DFT results

Formula & Symmetry & System & Theory & Remark & Result \\
\hline
NiAg7 & Fm-3m & - & GGA-PBEsol & - & volume per atom 15.9 Å³ per atom \\
Cd₂PtY₃ & P3̄m1, #164 & - & WC & - & calculated E_gap 0.00 eV \\
AlNi₅Se₂ & I4/mmm, #139 & - & DFT-LDA & - & D(E) averaged from about 0.2 eV below to about 0.2 eV above E_F 0.523 states/eV per atom \\
TiP₂O₆F₂ & P3̄, #147 & - & mBEEF & doubtful & conduction-band effective mass 2.54 m₀ \\
CuAu₃ & Pmmn, #59 & - & r²SCAN & - & Debye temperature Θ_D from the average sound velocity 147.6 K \\
MnZn₃O₄ & Pmmm, #47 & - & HISS & - & largest local magnetic moment (spin contribution) 4.425 Bohr magnetons \\
Sr₂AsCl & R3̄m, #166 & - & SevenNet-l3i5 (machine-learned potential) & - & incompressibility 31 GPa \\
GaPt₃Y₄ & Pmm2, #25 & -2% (001) biaxial strain & PET-OMAD-S (machine-learned potential) & - & strain energy per atom 6.473 meV per atom; mean in-plane stress σ_∥ (positive = tensile) -2.421 GPa \\
anhydrous magnesium chloride & - & free-standing 2D crystal, in-plane ε_xx = ε_yy = +1% & WC & doubtful: the differences between the cells may be largely numerical noise or rounding & conduction-band effective mass 0.39 m₀ \\
Pb₂SeTe & - & free-standing 2D crystal & sX-LDA & doubtful & conduction band minimum below the vacuum level 3.55 eV \\
Nb15Ga & Pm-3m & - & MACE-MPA-0 (machine-learned potential) & - & incompressibility 170 GPa \\
LiNaGeTeO₆ & R3, #146 & +2% (0001) biaxial strain & evGW0@r2SCAN & - & calculated minimum direct band gap 6.346 eV \\
IrSi₄O₁₀ & P4/ncc, #130 & cell parameters taken from CoSi₄O₁₀ & rVV10 & - & calculated E_gap 0.66 eV \\
VLaSrO₄ & Cmcm, #63 & - & HSE & - & largest local magnetic moment (spin contribution) 1.566 Bohr magnetons \\
orthorhombic-I zirconium(IV) oxide & Pbca, #61 & +3% shear, axes [010] and [001] & r²SCAN & - & conduction-band effective mass 1.42 m₀ \\
FeBi2F8 & C2/m & +1% biaxial strain in the (001) plane & HSE & - & maximum first-shell Bi–neighbour separation r_max 2.826 Å; perpendicular strain ε_⊥ along the (001) normal -1.067 % \\